Computed values

We ran r²SCAN on YSnSi [Cmcm] and found that its real part of the relative permittivity at 633 nm is 0.47 and its optical dielectric constant (imaginary part, 633 nm) is 17.
When RuSc₆Sb₂ [#189] is calculated with r²SCAN, the real part of the relative permittivity at 633 nm is 2.1 and the optical dielectric constant (imaginary part, 633 nm) is 10.
We ran r²SCAN on InTlRh₂Li₄ [#115] and found that its real part of the relative permittivity at 633 nm is -10 and its optical dielectric constant (imaginary part, 633 nm) is 12.
When Zn₂Au₂CaSr [#164] is calculated with r²SCAN, the real part of the relative permittivity at 633 nm is -9.5 and the optical dielectric constant (imaginary part, 633 nm) is 13.
When SnLa₄As₂Te [#10] is calculated with r2SCAN+rVV10, the real part of the relative permittivity at 633 nm is 7.4 and the optical dielectric constant (imaginary part, 633 nm) is 7.8.
We ran r²SCAN on PtTm₂ [#62] and found that its real part of the relative permittivity at 633 nm is 3.0 and its optical dielectric constant (imaginary part, 633 nm) is 18.
When Ru₂Sc₂Si₂C [#12] is calculated with r²SCAN, the real part of the relative permittivity at 633 nm is 6.5 and the optical dielectric constant (imaginary part, 633 nm) is 20.
When CuRhBa₃ [#11] is calculated with r²SCAN, the real part of the relative permittivity at 633 nm is 0.99 and the optical dielectric constant (imaginary part, 633 nm) is 15.
When Al₅Mn₂Nb [#139] is calculated with r²SCAN, the real part of the relative permittivity at 633 nm is 3.1 and the optical dielectric constant (imaginary part, 633 nm) is 23.
When WNb₂Ta [#123] is calculated with r²SCAN, the real part of the relative permittivity at 633 nm is -0.31 and the optical dielectric constant (imaginary part, 633 nm) is 20.
We ran r²SCAN on Pd₃RhB₂ [#6] and found that its real part of the relative permittivity at 633 nm is 1.2 and its optical dielectric constant (imaginary part, 633 nm) is 16.
We ran r²SCAN on Ga₅Ir₆Sc [#65] and found that its real part of the relative permittivity at 633 nm is 7.0 and its optical dielectric constant (imaginary part, 633 nm) is 18.
We ran r²SCAN on GaRh₂Li [#225] and found that its real part of the relative permittivity at 633 nm is -4.9 and its optical dielectric constant (imaginary part, 633 nm) is 7.4.
When Sn₂PtLa [#71] is calculated with r²SCAN, the real part of the relative permittivity at 633 nm is 6.4 and the optical dielectric constant (imaginary part, 633 nm) is 19.
When AlGaCo [#62] is calculated with r²SCAN, the real part of the relative permittivity at 633 nm is 1.2 and the optical dielectric constant (imaginary part, 633 nm) is 13.
We ran r²SCAN on AuSr₂Ge [#123] and found that its real part of the relative permittivity at 633 nm is -7.3 and its optical dielectric constant (imaginary part, 633 nm) is 9.7.
We ran r²SCAN on AgTaZr [#129] and found that its real part of the relative permittivity at 633 nm is 5.7 and its optical dielectric constant (imaginary part, 633 nm) is 23.
We ran r²SCAN on Cu3Ag [Cmmm] and found that its real part of the relative permittivity at 633 nm is -11 and its optical dielectric constant (imaginary part, 633 nm) is 6.3.
We ran r²SCAN on Zr4Ge3Si [Pm] and found that its real part of the relative permittivity at 633 nm is 1.3 and its optical dielectric constant (imaginary part, 633 nm) is 18.
When InRh₃ [#139] is calculated with r²SCAN, the real part of the relative permittivity at 633 nm is -9.8 and the optical dielectric constant (imaginary part, 633 nm) is 35.
When In₅Y₆Li [#65] is calculated with r²SCAN, the real part of the relative permittivity at 633 nm is -0.03 and the optical dielectric constant (imaginary part, 633 nm) is 24.
We ran r²SCAN on ZnRhMg₄ [#140] and found that its real part of the relative permittivity at 633 nm is -10 and its optical dielectric constant (imaginary part, 633 nm) is 14.
We ran r²SCAN on SnGa₂K₂ [#139] and found that its real part of the relative permittivity at 633 nm is 15 and its optical dielectric constant (imaginary part, 633 nm) is 19.
We ran r²SCAN on Pd₂TiZr₃ [#99] and found that its real part of the relative permittivity at 633 nm is -7.8 and its optical dielectric constant (imaginary part, 633 nm) is 30.